DFT results

[LDA on r2SCAN+rVV10 geometries] free-standing (101) slab of polar orthorhombic (Pca21) Hf0.5Zr0.5O2 with 8 cation layers, polar along c, Hf and Zr ordered in alternate layers, after adsorption of 1 HCl on each face of the 37 Å² cell (remark: not checked against measurements; includes the effect of the field from its faces' net charge; the bare film is only metastable; it may have no barrier to the lower form; only metastable): energy change from the bare film (per HCl taken up, negative if favorable) = -2.804 eV
[PBEsol on r2SCAN+rVV10 geometries] slab model of the orthorhombic Pbcn ZrO2 (100) surface (free-standing, 6 cation layers), planes indexed using lattice constants 5.0, 5.6, 5.2 Å, after adsorption of 1 HF on each face of the 29 Å² cell (remark: not checked against measurements; the Pbcn crystal isn't quite a minimum; the bare film is only metastable): energy change from the bare film (per HF taken up, negative if favorable) = -2.592 eV
[HSE06 on r2SCAN+rVV10 geometries] free-standing (110) slab of tetragonal (P42/nmc) HfO2 with 6 cation layers, planes indexed using lattice constants 3.6, 3.6, 5.2 Å, after adsorption of 2 NH3 on each face of the 26 Å² cell (remark: not checked against measurements; it may have no barrier to the lower form; the bare film was held to its symmetry; only metastable): energy change from the bare film (per NH3 taken up, negative if favorable) = -0.650 eV